cubic ordered Cs0.5Rb0.5VN2 [F-43m, cubic]
functional: DFT-PBEsol
birefringence (ne − no): 0.000